When one Sn atom adsorbed on Si(111) with each topmost Si atom capped by a single H (unreacted with the surface) is calculated with HSE06+D3(BJ)//r2SCAN+rVV10 (remark: the same calculation in r2SCAN+rVV10 missed its lab check), the binding energy relative to the free atom (positive = bound) is 0.92 eV.
We ran transition-state theory on r2SCAN+rVV10 on one Xe atom in hydrogen-free silicon oxycarbide glass with 9 atomic percent carbon (simulated as Si42C10O64) (at one supercell's bottleneck, ringed by 7 Si and 7 O atoms and centred 2.31 Å from the nearest atom of the empty host, with a closest Xe–O contact of 2.70 Å) (remark: not checked against measurements; the glass is a bond-switching model; uncertain by an order of magnitude or more; a real film may be far more permeable) and found that its log10 permeability coefficient (mol m⁻¹ s⁻¹ Pa⁻¹) for that cell at 200 °C, dilute gas is -43.1, its log10 permeability coefficient (mol m⁻¹ s⁻¹ Pa⁻¹) for that cell at 400 °C, dilute gas is -34.6 and its log10 permeability coefficient (mol m⁻¹ s⁻¹ Pa⁻¹) for that cell at 900 °C, dilute gas is -26.1.
When the gas-phase reaction Si(CH3)3(NHSi(CH3)3) + HOSiH2OSiH2OH → Si(CH3)3(OSiH2OSiH2OH) + Si(CH3)3(NH2) (second reactant: a molecular model of a pair of neighbouring silanols; surface modeled: silica) is calculated with PBE0-D3(BJ)//ωB97X-D3(BJ) (remark: not checked against measurements; a proton relay through the neighboring OH wasn't searched, and can be far lower), the activation enthalpy ΔH‡ at 298 K for the singlet pathway from isolated reactants is 45.4 kJ mol⁻¹.
When the gas-phase reaction VMe4 + NH3 → VMe3(NH2) + CH4 is calculated with PBE0-D3(BJ) (remark: not checked against measurements; the barrier from the reactants' complex may be much higher), the apparent enthalpy barrier of the single step at 298 K, relative to infinitely separated reactants is 59.9 kJ mol⁻¹ and the activation entropy at 298 K and 1 bar for a single step, relative to separated reactants is -154 J/(mol K).
When the reaction Si-H + HF → Si-F + H2 of one molecule with one Si-H bond in amorphous hydrogenated silicon nitride (SiN:H) with 20 atomic percent hydrogen (simulation cell Si44N62H26) (one representative bond, length 1.49 Å, reacting Si center with 1 H and 3 N neighbors, departing H with 1 Si) is calculated with transition-state theory on r2SCAN+rVV10 (remark: not checked against measurements; the glass is a bond-switching model; no tunnelling or back reaction), the log10 of the pre-exponential factor in s⁻¹ at 900 °C, including the zero-point contribution is 13.1.
We ran RPBE//rev-vdW-DF2 on the reaction BCl* + H* → HCl* + B* on Ru(0001) (remark: not checked against measurements) and found that its reaction energy relative to isolated adsorbed species, without coadsorbate interactions is 1.77 eV.
We ran one-shot HSE06 on r2SCAN+rVV10 orbitals and geometries on a free-standing ZrO2 slab (parent phase: non-polar orthorhombic Pbcn, orientation: (001), cation layers: 5) (indexing cell: 5.0 × 5.6 × 5.2 Å, adsorbates: none) (remark: not checked against measurements; the Pbcn crystal isn't quite a minimum; the k-mesh can miss a band edge) and found that its IP (surface with the higher vacuum level) is 8.36 eV, its IP (surface with the lower vacuum level) is 7.21 eV, its E_EA on the high-vacuum-level side of the film is 3.37 eV, its E_EA on the low-vacuum-level side of the slab is 2.21 eV and its theoretical electronic band gap (counting any surface states) is 5.0 eV.
We ran LDA on titanium-doped ZrO2 in the polar Pca2_1 phase, Ti on 6.25% of cation sites (film orientation (001), biaxial strain -2%, one Zr30Ti2O64 SQS, switching path: uniform, via tetragonal) (remark: not checked against measurements) and found that its ferroelectric switching barrier is 41.8 meV per formula unit, its E_reversed − E_initial (dopants fixed in place) is 2.6 meV per formula unit and its P_s along c (ΔP/2) is 63.2 μC/cm².